4H-SiC (space group P6₃mc), Cl_C–Sc_Si pair, 4H polytype, charge -1, spin 1/2, on the hexagonal site of C and the quasi-cubic site of Si, about C1 symmetry, nucleus: Cl with 2 Si at 2.14 to 2.38 Å and 1 Sc at 2.33 Å, part of the defect, 2.38 Å from the atom with the most spin / DD-PBE0 on HSE06 geometries (remark: the isotropic part lacks core polarization) / ³⁵Cl isotropic hyperfine coupling constant: 45.7 MHz / b(³⁵Cl) (with A∥ = a + 2b): 2.58 MHz
monoclinic ZrO2 (space group P21/c), Cl on O's site next to Nb on Zr's site, charge 0, spin 1, on the O site with 3 Zr at a mean 2.09 Å, about C1 symmetry, nucleus: Cl with 1 Nb at 2.36 Å, 2 Zr at 2.44 to 2.62 Å and 3 O at 2.65 to 2.71 Å, part of the defect, 2.36 Å from the atom with the most spin / PBEsol on HSE06 geometries (remark: the isotropic part lacks core polarization; in a test radical the isotropic part was over 25% off the all-electron value) / ³⁵Cl isotropic hyperfine coupling constant: -1.79 MHz / b(³⁵Cl) (with A∥ = a + 2b): -1.02 MHz